Computed values

* Cs2SnBr4I2 in I4/mmm: r²SCAN+D3(BJ)-ATM+SOC formation energy from the elements -1.52 eV/atom
* CuPdRhZr in Pmmm, no. 47: PET-OMAD-S (machine-learned potential) formation energy from the elements -0.66 eV/atom